First-principles data

1. clean Cu(111) surface, N atom (in C6H14N; bonded to 2 C, and to 2 Cu of the surface) of the adsorbed product of the step SiH3(NiPr2) → SiH3* + NiPr2*, surface coverage 1.14 nm⁻²: r2SCAN on r2SCAN+rVV10 geometries (remark: the product may have lower forms) Bader effective charge of nitrogen in the ground state -1.08 e, Bader charge of N with the core hole (hole charge included) -1.13 e, Bader electrons gained by the adsorbate upon core-hole creation (overestimates the charge transfer) 0.67
2. cubic Sc2O3 in Ia-3, Mg on Sc's site next to N on O's site, charge 0, on the Sc site with 6 O at 2.08 to 2.16 Å, atom: N with 1 O at 1.56 Å and 3 Sc at 2.04 to 2.24 Å, part of the defect: r²SCAN ground-state partial charge on nitrogen from Bader analysis -1.01 e
3. hydroxyl-covered monoclinic HfO2(001) with a bridging OH density of 7.6 × 10¹⁴ cm⁻², N atom (in C11H24N3Zr; bonded to H, 2 C and Zr; donating an H bond to O) of reacted ZrCp(NMe2)3 (turned into C11H24N3Zr (with H from the slab, on Hf and O)), surface coverage 0.95 nm⁻²: r2SCAN on r2SCAN+rVV10 geometries (remark: other products may be lower) Bader effective charge of nitrogen in the ground state -1.21 e, Bader charge of N with the core hole (hole charge included) -1.19 e, Bader electrons gained by the adsorbate upon core-hole creation (overestimates the charge transfer) 0.15
4. GaN (gallium mononitride), Li_Ga-F_i, charge -1, atom: N with 1 F at 1.49 Å and 3 Ga at 1.95 to 1.99 Å, 1.5 Å from the defect: r²SCAN ground-state partial charge on nitrogen from Bader analysis -0.83 e, Bader charge difference Δq of N (defective minus pristine crystal) 0.78 e
5. β-Si3N4 (10-10) surface without adsorbates, surface N atom (bonded to 2 Si, and to Al of the adsorbate; level with the adsorbate-free surface's top heavy atom; one of 2 alike) beside reacted AlMe3 (split into CH3Al (on N) and 2 × CH3 (on Si)), surface coverage 0.76 nm⁻²: r2SCAN on r2SCAN+rVV10 geometries (remark: other products may be lower) Bader effective charge of nitrogen in the ground state -2.30 e, Bader charge of N with the core hole (hole charge included) -1.71 e
6. OH-terminated α-cristobalite SiO2(101) bearing 4.9 single Si–OH groups per square nanometer, N atom (in C5H12CuNO; bonded to 3 C and Cu) of the adsorbed product of the step O-H* + Cu(dmap)2 → O-Cu(dmap)* + Hdmap (dmap = 1-dimethylamino-2-propoxo), surface coverage 0.61 nm⁻²: r2SCAN on r2SCAN+rVV10 geometries (remark: the product may have lower forms) Bader effective charge of nitrogen in the ground state -1.08 e, Bader charge of N with the core hole (hole charge included) -1.14 e, m_spin at the N site (ground state) 0.14 μB, site-resolved N spin moment after core-hole creation 0.04 μB, Bader electrons gained by the adsorbate upon core-hole creation (overestimates the charge transfer) 0.16
7. bare a-Al2O3, N atom (bonded to H and 2 C, and to Al of the surface) of intact adsorbed HNMe2, surface coverage 0.90 nm⁻²: r2SCAN on r2SCAN+rVV10 geometries (remark: one small patch, and a learned potential made the glass) Bader effective charge of nitrogen in the ground state -1.27 e, Bader charge of N with the core hole (hole charge included) -1.25 e, Bader electrons gained by the adsorbate upon core-hole creation (overestimates the charge transfer) 0.11